MS2 gives a sheet of HfSTe (+1% biaxial strain in its plane) an energy relative to the unstrained cell of 0.970 meV/atom and a mean in-plane stress, positive in tension of 0.698 N/m.
PBE gives Sn3GeSi2 (P3m1) (+1% biaxial strain in the (10-10) plane, other dimensions held) an energy relative to the unstrained cell of 1.834 meV/atom and a mean in-plane stress, positive in tension of 1.200 GPa.
LAK predicts that ordered W0.5Mo0.5 (Cmmm) (+0.75% biaxial strain in the (010) plane) (remark: doubtful) has an energy relative to the unstrained cell of 2.458 meV/atom.
EAM (force field) gives TaWCo6 (P-6m2) (-3% uniaxial strain along [0001], other dimensions held) an energy relative to the unstrained cell of 13.12 meV/atom and a uniaxial stress, positive in tension of -11.90 GPa.
PBE gives rhombohedral potassium metaniobate (+2% uniaxial strain along [0001], other dimensions held) an energy relative to the unstrained cell of 2.709 meV/atom and a uniaxial stress, positive in tension of 3.509 GPa.
LDA gives tetradymite-type Sb2SeTe2 (R-3m) (+2% biaxial strain in the (0001) plane) an energy relative to the unstrained cell of 5.421 meV/atom and a mean in-plane stress, positive in tension of 1.563 GPa.
PBE predicts that diopside (calcium magnesium disilicate) (-1.5% uniaxial strain along [010]) has an energy relative to the unstrained cell of 1.098 meV/atom and a uniaxial stress, positive in tension of -2.019 GPa.
PET-OMat-S+D3(BJ) (machine-learned potential) gives ordered ZnSe0.5Te0.5 (P3m1) (+3% biaxial strain in the (0001) plane) an energy relative to the unstrained cell of 15.41 meV/atom and a mean in-plane stress, positive in tension of 3.048 GPa.